Q: What does DD-r²SCANH give for LiCa2SiN3 (C2/c)?
A: The DD-r²SCANH direct–fundamental gap difference E_g,dir − E_g is 0.04 eV.